DFT results

Formula	Symmetry	Method	per-atom electron population of the occupied Ga(4p) states	Normalized first moment of the occupied Ga 4p projected density of states about EF [eV]
Mg8In5Ga	I-4	r2SCAN meta-GGA	3.0	-1.99